HSE06 gives ScB4Sb5 (space group I-4, tetragonal) a volume per atom of 20.9 Å3/atom. HSE06 predicts that L12 FePd3 (space group Pm-3m) (at 5 GPa) has a volume per atom of 14.1 Å3/atom. PBEsol+D3(BJ) predicts that LaGe4C4 (space group P-6m2, hexagonal) has a volume per atom of 18.9 Å3/atom. LDA predicts that FeCl2F6 (space group R-3, rhombohedral) has a volume per atom of 12.9 Å3/atom. r2SCAN predicts that Sr2Ni2As2N (space group C2/m, monoclinic) (+1% uniaxial deformation along [001]) has a volume per atom of 19.0 Å3/atom. N12 predicts that In7P2As4Sb (space group R3m, rhombohedral) (4 GPa) has a volume per atom of 26.4 Å3/atom. PET-OMat-S+D3(BJ) (machine-learned potential) predicts that ordered ZnS0.25Se0.75 (space group Pmm2, orthorhombic) has a volume per atom of 21.8 Å3/atom. MACE-MPA-0 (machine-learned potential) predicts that Pb2LaTaO6 (space group C2/m, monoclinic) has a volume per atom of 15.8 Å3/atom.